Ge2 Mg2 Se1 Te3 (space group P4/mmm) | PET-OMat-S (machine-learned potential) | volume: 25.7 Å³ per atom
Mo4 S1 Se1 Te6 (space group Pm) | DFT-HSE06 | calculated energy band gap: 0.86 eV
Ba3 O9 Sn1 Ti2 (space group Pmm2), +1.6% [100] uniaxial strain | SevenNet-0 (machine-learned potential) | volume: 14.0 Å³ per atom
Au1 Br1 P1 Sb1 (space group P3m1), under 1 GPa | DFT (LDA) | calculated energy band gap: 0.00 eV
YTaO4 (space group P21), -1% biaxial strain in the (010) plane | DFT-PBE | unit-cell parameter a: 5.148 Å | b-axis length: 5.258 Å | c lattice constant: 5.373 Å | density: 7.696 g/cm³ | average nearest-neighbour interatomic distance: 2.047 Å | distance from tantalum to the closest atom in its first coordination shell: 1.976 Å [observed: unstrained YTaO4 (phase not stated): density = 7.5 g/cm³ (Nb-activated phosphor)]
F6 K1 Li1 V1 (space group F$\bar{4}$3m) | DFT-PBEsol | mean density of states in a window of roughly ±0.2 eV centred on E$_{F}$: 0.785 states/eV per atom | near-E$_{F}$ spin polarization: 100 % | largest on-site spin moment: 0.958 μB
Cr3 Cs2 Cu1 F12 (space group R$\bar{3}$m) | PBE+U | formation energy per atom: -2.90 eV/atom
Zr2Ti3N5 (space group C2/m), at 4.5 GPa | rVV10 | mean density of states in a window of roughly ±0.2 eV centred on E$_{F}$: 0.415 states/eV per atom
YInTe2Cl2, sheet | DFT-PBE | CBM effective mass: 0.82 m_0
In8HfSiO16 (space group P-1), at 6 GPa | TPSS (remark: doubtful) | hole effective mass m$_{h}$* harmonically averaged over directions: 4.013 m_0
Mo6Cu7 (space group R-3m) | DFT-PBEsol | formation energy per atom: 0.18 eV/atom
As1 Ga1 In1 P1 (space group Pmm2), (100) biaxial strain, ε = +1% | PBE+D3(BJ) | calculated energy band gap: 0.17 eV
InGaSSe, sheet | PBE+D3(BJ) (remark: without LO-TO splitting) | top zone-centre optical mode: 306 cm^-1
wurtzite AlN (space group P63mc), +1.5% uniaxial strain along [11-20], other dimensions held | DFT-PBEsol | ΔE vs. the undeformed cell: 2.646 meV atom⁻¹ | applied uniaxial stress (σ > 0 for tension): 5.518 GPa
Cr1 Ir1 O4 (space group Cmmm) | DFT-PBEsol (remark: not the ground state) | net magnetization: 0.00 Bohr magnetons per atom
RuFe2Pd (space group P4/mmm), -1.6% uniaxial strain along [100] | MACE-MPA-0 (machine-learned potential) | ΔE vs. the undeformed cell: 0.368 meV atom⁻¹ | applied uniaxial stress (σ > 0 for tension): -0.584 GPa
As2 Ga3 P1 (space group Cm), uniaxial strain ∥ [001]: +2.4%, transverse dimensions constant | GFN1-xTB (tight binding) | ΔE vs. the undeformed cell: 4.107 meV atom⁻¹ | applied uniaxial stress (σ > 0 for tension): 2.304 GPa
hexagonal HgO | DFT-HSE06 | calculated energy band gap: 2.24 eV [observed: HgO (Pnma): band gap = 2.21 eV (300 K)]
ordered Sn$_{0.5}$Si$_{0.5}$O$_{2}$ (space group F$\bar{4}$3m) | DFT-PBE | formation energy per atom: -1.94 eV/atom
MnZn3 (space group Pm-3m) | PET-OMat-S (machine-learned potential) (remark: not the ground state; without LO-TO splitting) | top zone-centre optical mode: 253 cm^-1
VCoSi (space group F-43m) | PET-OMat-S (machine-learned potential) | v$_{L}$ (polycrystal): 7.436 km/s | polycrystalline transverse sound velocity: 4.082 km/s | θ$_{D}$ from elastic constants: 572.2 K
Co2HfGa2 (space group I4/mmm), +2% uniaxial strain along [001], other dimensions held | SevenNet-l3i5 (machine-learned potential) | ΔE vs. the undeformed cell: 2.672 meV atom⁻¹ | applied uniaxial stress (σ > 0 for tension): 2.881 GPa
γ-WO$_{3}$, +2% [100] uniaxial strain | DFT-PBE | calculated energy band gap: 1.24 eV [observed: WO3 (P21/c): band gap = 2.6 eV (n-type)]
Co4 Ni2 Rh1 (space group R3m) | DFT-PBE | unit-cell parameter a: 2.548 Å | c lattice constant: 43.14 Å | density: 9.365 g/cm³ | average nearest-neighbour interatomic distance: 2.489 Å | distance from rhodium to the closest atom in its first coordination shell: 2.548 Å | longest Rh–neighbour distance in the first coordination sphere: 2.633 Å